DFT results

a free-standing (10-11) film of 6 cation layers cut from hexagonal (P-3m1) La2O3 (indexed on a 3.9 × 3.9 × 6.1 Å cell, 2×1 cell, with 5 H2O taken up on each face per 55 Å² cell) was studied in r²SCAN+rVV10 (remark: not checked against measurements), where its average M–OH bond length for surface OH coordinated to 3 cations equals 2.51 Å, its mean QTAIM charge of surface OH with 3 nearest-neighbour cations equals -0.75 e, its average M–OH bond length for surface OH coordinated to 4 cations equals 2.67 Å, its mean QTAIM charge of surface OH with 4 nearest-neighbour cations equals -0.78 e, its mean cation–H2O bond distance for 1-fold coordinated H2O at the surface equals 2.86 Å and its average Bader charge of surface H2O bonded to 1 cation equals -0.05 e.